Simulation summary

Compound & Symmetry & System & Method & Remark & Result \\
\hline
subsurface interstitial F under the W(110) surface & - & 1.8 F atoms/nm², most stable site up to 2.15 Å deep & r²SCAN+rVV10 on rescaled rev-vdW-DF2 geometries & the same calculation in rev-vdW-DF2 missed its lab check on pure metals & absorption energy (F taken from gaseous HF minus ½ H2, negative if exothermic) 4.82 eV; energy relative to F on the surface 6.12 eV \\
monoclinic ZrO2 & P21/c & Ca migration by the interstitial mechanism, path: the lowest for long-range travel within one plane, charge +2 & r2SCAN & a rival form or path lies close; not checked against measurements & migration volume (positive if pressure raises the barrier) 6.8 Å³; slope of the migration barrier with tensile biaxial strain in the (001) plane -9 meV/%; slope of the migration barrier with tensile strain under uniaxial stress along [100] -17 meV/% \\
amorphous InGaZnO4 & - & O atom (bonded to 1 In, 1 Ga and 1 Zn; 3.41 Å from the defect) at interstitial H (charge -1; as a hydroxyl; nearest metals Zn at 2.4 Å, Ga at 2.4 Å, Zn at 2.7 Å, In at 3.1 Å and In at 3.3 Å) & LAK on r²SCAN geometries & such values missed their lab check; a learned potential made the glass; metals trap two of the electrons, and in HSE06 such forms are almost never as stable as charge +1; includes a lasting rearrangement of the glass & quadrupole coupling C_Q of ¹⁷O 3.63 MHz \\
gaseous (SiH2O)3 & - & name: cyclotrisiloxane & r²SCAN-D4//ωB97X-D3(BJ) & - & adiabatic ionization energy 10.07 eV \\
β-Si3N4 & P6_3/m & carbon-carbon pair (C_{Si}–C_{Si}), charge +1, spin 1/2, about Cs symmetry, nucleus: Si with 4 N at 1.71 to 1.77 Å, 3.95 Å from the atom with the most spin, mean of 2 alike & PBEsol on HSE06 geometries & - & net spin on the atom (in its Voronoi cell) 0.003 electrons \\
NbP & I4_1md & freestanding 1.09-nm-thick (112)-oriented thin film, [11-1] transport at 300 K, 10 atomic planes, top and bottom surfaces differ, upper one terminated by Nb & PBEsol on rescaled r²SCAN geometries & not checked against measurements; functionals differ widely on its moments & ballistic conductance per width (Fermi level shifted by -0.2 eV) 3.32 G₀/nm; ballistic conductance per width (Fermi level shifted by -0.1 eV) 3.04 G₀/nm; ballistic conductance per width (Fermi level shifted by +0.1 eV) 2.89 G₀/nm; ballistic conductance per width (Fermi level shifted by +0.2 eV) 3.67 G₀/nm \\
α-Al2O3 & - & chlorine-carbon pair (Cl_{O}–C_{O}), charge +1, atom: C with 4 Al at 1.97 to 2.08 Å and 1 Cl at 1.99 Å, part of the defect & r²SCAN ΔSCF & such values missed their lab check; less sure, as charge may have moved towards the hole & core-level C 1s binding-energy shift (relative to C on Al's site at charge +1) -8.17 eV; final-state (screening) part of the C 1s shift (relative to C on Al's site at charge +1) -0.54 eV \\
Sn on In's site with added H near the interface of amorphous HfO2 on amorphous In2O3 & - & 6.6 Å into the amorphous In2O3 from interface 1 & r2SCAN & one site in one model; not checked against measurements & binding energy (positive if bound) relative to interstitial H 4.9 Å into the amorphous In2O3 (Fermi level at the VBM of amorphous In2O3) 0.03 eV; binding energy (positive if bound) relative to interstitial H 4.9 Å into the amorphous In2O3 (Fermi level at mid-gap of amorphous In2O3) 0.03 eV; binding energy (positive if bound) relative to interstitial H 4.9 Å into the amorphous In2O3 (Fermi level at the CBM of amorphous In2O3) 0.04 eV \\